Compound, Symmetry, Theory, Remark, "E_mix (ref. Ru₂Ge₃ and Ru₂Si₃, both P4̄c2) [meV/atom]"
monoclinic ordered Ru₂Si₂.₂₅Ge₀.₇₅, C2, r2SCAN, doubtful: the cell and its end members may not have kept one structure, 19.94